Computed values

compound, space group, system, method, remark, result
GaSc2YN4, Cm, -, optB88-vdW, doubtful: it includes the strain energy of another functional's geometry, formation energy -1.8 eV/atom
C4H4N8, P21/c, external pressure of 1.5 GPa, DD-RSH-CAM, -, calculated smallest direct gap 4.919 eV
Al10WTa, P312, -, GGA-PBEsol, -, elastic constant C33 266.5 GPa; elastic constant C44 98.46 GPa; Poisson's ratio (Hill average) 0.200; longitudinal speed of sound in a polycrystal 6.635 km/s; transverse speed of sound in a polycrystal 4.062 km/s; elastic Debye temperature 535.0 K
CuRu2Ti3, P4/mmm, uniaxial [001] strain of +2.4%, SG4, -, calculated band gap 0.0 eV
Al2Ga3In2N7, R3m, -, PET-OMat-S (machine-learned potential), -, elastic constant C44 74.63 GPa; Poisson's ratio (Hill average) 0.259; Vickers hardness (empirical estimate) 13.30 GPa; longitudinal speed of sound in a polycrystal 6.982 km/s; transverse speed of sound in a polycrystal 3.982 km/s; elastic Debye temperature 566.0 K
RhRuZrMg, P-43m, -, r²SCAN, doubtful, energy relative to the F-43m order 8.620 meV/atom
RuGe, C2/m, -, GGA-PBEsol, -, mean distance from the Ru site to its 10 nearest neighbours 2.643 Å
LaGa6Al, P4/mmm, +1% uniaxial strain along [110], GGA-PBEsol, -, volume 20 Å³/atom